At the HSE06 hybrid DFT level, chalcopyrite CdSiSb$_{2}$ shows a computed smallest direct gap of 0.95 eV. According to r2SCAN meta-GGA, ScMgAu (space group P$\bar{6}$2m, hexagonal) has a bulk elastic modulus of 86 GPa. At the HSE06 hybrid DFT level, MgCO3 (space group P213) shows a computed band gap of 6.75 eV. According to r²SCAN+rVV10, SrEu(CO3)2 (space group Pm) has a ρ of 4.62 g cm⁻³, an E$_{hull}$ (compound itself excluded from the hull) of 21 meV per atom and an E$_{coh}$ of 6.14 eV atom⁻¹.